According to DFT-r2SCAN, a Ga atom (neighbours O at 1.81, 1.84, 1.85 and 1.93 Å; nearest metal Ga at 3.15 Å; 3.72 Å from the defect) at interstitial H (charge +1; as a hydroxyl; nearest metals Ga at 2.3 Å, Zn at 2.4 Å, Ga at 2.8 Å, In at 3.1 Å and Zn at 3.2 Å) in amorphous In-Ga-Zn-O (In:Ga:Zn = 4:2:3) (remark: such values missed their lab check; a learned potential made the glass) has a C_Q(⁷¹Ga) of -19.0 MHz and an electric field gradient asymmetry parameter of 0.85.
At the BEEF-vdW on rescaled rev-vdW-DF2 geometries level, carbon incorporated at one Al lattice site 5.4 Å beneath the Al₃Ti(110) surface (Al-terminated) (C relaxes off the site) (remark: the same calculation in rev-vdW-DF2 missed its lab check on pure metals) shows a substitutional defect formation energy (μ_C from gaseous CH₄ minus 2 H₂, μ_Al from bulk solid Al) of 3.69 eV.
According to HSE06 on r2SCAN geometries (VASP), Tl substituting for Ga at the (110) antiphase boundary in GaP in F4̄3m, cubic (after sliding sideways from the ideal structure, charge 0, relative to its site in the bulk) (remark: not checked against measurements; the reference site may not be converged) has an E_site at d = 0.9 Å from the fault center (neighbors: 3 P, 1 Ga) of -0.250 eV and a relative energy of the site adjacent to 4 phosphorus atoms at a distance of 2.9 Å from the middle of the fault of -0.115 eV.
According to r2SCAN-D4//ωB97X-D3(BJ), the gas-phase dissociative ionization e⁻ + SiF3(StBu) → SiF2(StBu) + F⁺ + 2 e⁻ (remark: not checked against measurements) has a thermochemical threshold E_th(0 K) of 24.23 eV.
At the scalar-relativistic LDA level, an isolated pair of neutral B and Cr atoms (lowest electronic state found, head-on collision, by centre-of-mass energy) (remark: not checked against measurements) shows a minimum internuclear distance at a collision energy of 1 eV of 1.309 angstrom, a minimum internuclear distance at a collision energy of 3 eV of 1.227 angstrom, a minimum internuclear distance at a collision energy of 10 eV of 1.067 angstrom, a minimum internuclear distance at a collision energy of 30 eV of 0.885 angstrom, a minimum internuclear distance at a collision energy of 100 eV of 0.683 angstrom and a minimum internuclear distance at a collision energy of 300 eV of 0.4951 angstrom.
According to ωB97M-V with measured sublimation enthalpies and rev-vdW-DF2's formation energy of the solid, the reaction 7/3 AlH3(N(CH3)3)(g) + 1/4 [CuCl]4(g) → CuAl2(s) + 1/3 AlCl3(g) + 7/3 N(CH3)3(g) + 7/2 H2(g) (remark: this method missed its lab check) has a ΔH_rxn(298 K) of -1.11 eV.
According to rev-vdW-DF2 on r2SCAN+rVV10 geometries, the reaction Si-C + H2 → Si-H + H-C of one molecule with one Si-C bond in amorphous SiOCN with 11 at.% H (Si₄₀O₄₀N₁₈C₁₀H₁₄ model) (at one 1.98 Å bond picked for a low product, with the attacked Si bonded to 3 O and 1 C, and the leaving C to 2 H and 2 Si at angles of 101°, 102° and 140° to the bond) (remark: the same calculation in r2SCAN+rVV10 missed its lab check on reaction energies; the glass is a bond-switching model) has an overall reaction energy from the free gas molecule and guest-free glass to the product (negative if downhill) of -1.68 eV.
At the HSE06 (partly with r2SCAN force constants) + T-matrix and Boltzmann transport level, Zn at an interstitial site in zinc-blende BN (charge +2, no free-carrier scattering) (remark: the same calculation in r2SCAN missed its lab check on dopants that give free carriers; the defect's scattering is probably a little low; from a small supercell, whose images affect the defect strongly) shows a defect density required to reduce the lattice thermal conductivity by 10% at room temperature of 2.1e+18 cm⁻³ and a defect density required to reduce the lattice thermal conductivity by 50% at room temperature of 3.3e+19 cm⁻³.
According to DFT-PBEsol, B-steps, running along a close-packed direction with triangular microfacets, on the (111) surface of CoSi₂ (fluorite structure, unreconstructed, terrace ending in a whole Si-Co-Si layer, one layer high, from the vicinal (110) surface with terraces 4.3 Å wide, third lowest-energy edge termination in PBEsol at midway chemical potentials, whose least coordinated atom is Co with 4 neighbours, with 1 fewer Si atom per period than the crystal and its terraces would have, for the Co atom with 7 neighbours within 2.76 Å) has a displacement Δz from the ideal bulk site along the outward normal of the vicinal surface of 0.10 angstrom, a mean bond strain with respect to the bulk crystal of 0.8 % and a mean energy of the filled d states (E_F set to zero) of -2.23 eV.
At the transition-state theory on r2SCAN+rVV10 level, the reaction O-H* + Ru(EtCp)2 → O-Ru(EtCp)* + EtCpH (Ru(EtCp)2 = bis(ethylcyclopentadienyl)ruthenium) at a full inhibitor layer of hexamethyldisilazane (bound by SiMe3(NHSiMe3) + H* → SiC3H9* + SiC3H11N; 2.8 per nm²), less one molecule per cell, on a-SiO₂ with an OH site density of 4.1 sites/nm² (1.45 nm² cell, gas at 10 Pa) (remark: not checked against measurements; one patch of a glass that a learned potential made; the slab has a lower form; with estimated vibrations) shows a log10 of the site-normalised net rate (s⁻¹) at 150 °C, parallel reactions not considered of -22.8, a log10 of the site-normalised net rate (s⁻¹) at 250 °C, parallel reactions not considered of -18.9 and a log10 of the site-normalised net rate (s⁻¹) at 350 °C, parallel reactions not considered of -16.3.
According to HSE06 on r2SCAN geometries, InGaZnO4 (R3m) with Sb on 11.1% of the Zn sites (1.4×10²¹ cm⁻³) (crystal with Ga and Zn in separate layers, periodic array of neutral dopants, at the undoped r2SCAN lattice, no spin-orbit coupling) (remark: this method missed its lab check) has an optical bandgap increase with E_F raised rigidly in the undoped host bands to give the same electron count of 1.341 eV, a m*_opt (undoped host, rigid bands, same electron concentration) of 0.455 m0 and a ħω_p (unscreened, undoped host in the RBA, equal electron density) of 2.03 eV.
According to LAK on r2SCAN geometries, an O atom (bonded to 2 Ga and 1 Zn; 3.16 Å from the defect) at an O vacancy (charge +2; the missing O was bonded to 1 In, 1 Ga and 2 Zn; nearest metals Ga at 2.4 Å, In at 2.5 Å, Zn at 2.5 Å, Zn at 2.8 Å and Ga at 3.2 Å) in amorphous InGaZnO4 of low density (5.53 g/cm³) (remark: such values missed their lab check; a learned potential made the glass) has a ¹⁷O C_Q of 5.08 MHz.
At the scalar-relativistic r2SCAN level, an isolated pair of neutral Sr and Sn atoms (lowest electronic state found, spin-unrestricted) (remark: spin-contaminated, so the true ground state's may differ) shows a number of excess majority-spin electrons at a distance of 2.6 Å of 2 and a number of excess majority-spin electrons at a distance of 2.8 Å of 2.
According to r2SCAN-D4//ωB97X-D3(BJ), the electron-induced dipolar dissociation of gaseous Sc(SH)₃ into Sc(SH)₂⁺ and SH⁻ (remark: not checked against measurements) has a thermochemical threshold E_th(0 K) of 8.33 eV.
At the DFT-r2SCAN level, a Zn atom (bonded to 4 O; 3.22 Å from the defect) at an O vacancy (charge 0; the missing O was bonded to 3 Ga; nearest metals Ga at 1.5 Å, Ga at 1.7 Å, Ga at 2.7 Å, Zn at 3.1 Å and Zn at 3.2 Å) in a-Ga-Zn-O (cation ratio Ga:Zn = 1:1) (remark: such values missed their lab check; a learned potential made the glass) shows a C_Q (e²qQ/h) of ⁶⁷Zn of -25.7 MHz and an electric field gradient asymmetry parameter of 0.66.
At the transition-state theory on rev-vdW-DF2//r2SCAN+rVV10 level, the reaction Mo(NMe2)4 → C8H23MoN4* + H* (by C-H scission; Mo(NMe2)4 = tetrakis(dimethylamido)molybdenum) at a full inhibitor layer of acetic acid (bound by AcOH → C2H3O2* + ½ H2; 7.4 per nm²), less one molecule per cell, on clean (110) surface of tungsten (1.48 nm² cell, gas at 10 Pa) (remark: not checked against measurements; an unconfirmed saddle; the inhibitors move aside, over an unknown barrier; with estimated vibrations) shows an Arrhenius activation energy of the reaction from the adsorbed state at 250 °C of 2.24 eV, a log10 k_fwd (k_fwd in s⁻¹, adsorbed reactant) at 250 °C of -13.0 and a log10 of the reaction probability per surface collision at 250 °C of -29.1.
At the r2SCAN with HSE06 band edges level, a substitutional K impurity at the C site in 4H-CSi in P6₃mc, hexagonal (on the 2b site with 4 Si neighbours at a mean 1.88 Å, in the growth that favours it most, with chemical potentials relative to the elements of -0.28 eV for K and -0.59 eV for C) (remark: a lower state may be missing; not converged with the cell's size; not checked against measurements) shows a formation energy at the VBM for charge state +2 of 8.30 eV, a formation energy at the VBM for charge state +1 of 9.74 eV, a formation energy at the VBM for charge state -1 of 14.63 eV and a formation energy (E_F = E_g/2) of 11.31 eV.
According to r2SCAN+rVV10, t-ZrO₂:Y (P42/nmc) with 6.25% Y on the cation sublattice and 1.56% charge-compensating V_O on the O sublattice (clamped to the polar phase's (001) plane at -3% biaxial strain, in its own lowest orientation, one quasi-random Zr30Y2O63 cell) has a density of 6.174 g cm⁻³ and an effective frequency of the polar phonons of 256 cm-1.
According to binary-encounter-Bethe (BEB) theory on Hartree-Fock orbitals with an ωB97M-V threshold, gaseous MoCp2Br (name: bromobis(cyclopentadienyl)molybdenum) (remark: not checked against measurements; its ionization threshold is unsure; Hartree-Fock's electronic state may differ from DFT's) has an electron-impact ionization rate constant (Maxwellian EEDF, T_e = 2 eV) of 2.2e-15 m³/s, an electron-impact ionization rate constant (Maxwellian EEDF, T_e = 3 eV) of 1.2e-14 m³/s, an electron-impact ionization rate constant (Maxwellian EEDF, T_e = 5 eV) of 5.7e-14 m³/s and an electron-impact ionization rate constant (Maxwellian EEDF, T_e = 10 eV) of 2.5e-13 m³/s.
At the HSE06 on r2SCAN+rVV10 geometries level, polar orthorhombic (Pca21) Hf0.25Zr0.75O2 with uncompensated vacancies on 6.25% of the O sites (stress-free, one quasi-random Zr24Hf8O60 cell) (remark: not checked against measurements) shows a calculated E_g (counting any defect levels) of 1.61 eV.
At the DFT-r2SCAN level, an In atom (bonded to 6 O; 3.63 Å from the defect) at interstitial H (charge -1; as H on metal; nearest metals Zn at 1.7 Å, Zn at 1.7 Å, Zn at 1.8 Å, Zn at 2.8 Å and In at 3.2 Å) in a-In-Zn-O (cation ratio In:Zn = 1:2) (remark: such values missed their lab check, which had only other elements; a learned potential made the glass; it may ionize in a larger cell; usually not the lowest form at this charge) shows a ¹¹⁵In quadrupole coupling C_Q (eQV_zz/h) of 304 MHz and an electric field gradient asymmetry parameter of 0.33.
According to r2SCAN with HSE06 band edges, a substitutional Ti impurity at the Ga site in corundum-type Ga₂O₃ (with the pure elements as reservoirs) (remark: not checked against measurements) has a formation energy (E_F = E_g/2) of -4.16 eV and a ground-state defect charge for E_F − E_V = E_g/2 of 1 e.
At the transition-state theory on optB88-vdW//r2SCAN+rVV10 level, the reaction RuCp2 → C10H9Ru* + H* (by C-H scission; RuCp2 = bis(cyclopentadienyl)ruthenium) at a full inhibitor layer of acetic acid (bound by AcOH → C2H3O2* + ½ H2; 6.7 per nm²), less one molecule per cell, on clean (111) surface of copper (1.48 nm² cell, gas at 10 Pa) (remark: not checked against measurements; an unconfirmed saddle; assumes that the H is carried off; the inhibitors move aside, over an unknown barrier; with estimated vibrations) shows a log10 of the site-normalised net rate (s⁻¹) at 150 °C, parallel reactions not considered of -22.9, a log10 of the site-normalised net rate (s⁻¹) at 250 °C, parallel reactions not considered of -18.5 and a log10 of the site-normalised net rate (s⁻¹) at 350 °C, parallel reactions not considered of -15.4.
According to PBE0-D3(BJ) on r2SCAN+rVV10 geometries, the reaction Si-C + HF → Si-F + H-C of one molecule with one Si-C bond in hydrogenated amorphous silicon carbonitride (a-SiCN:H, 39 at.% H, Si₃₆N₂₂C₂₈H₅₄ cell) (at one 1.89 Å bond picked for a low product, with the attacked Si bonded to 1 H, 1 N and 2 C, and the leaving C to 1 H and 3 Si at angles of 90°, 110° and 146° to the bond) (remark: not checked against measurements; the glass is a bond-switching model) has an energy of the unreacted molecule adjacent to the bond vs. the isolated molecule and guest-free glass of -0.31 eV.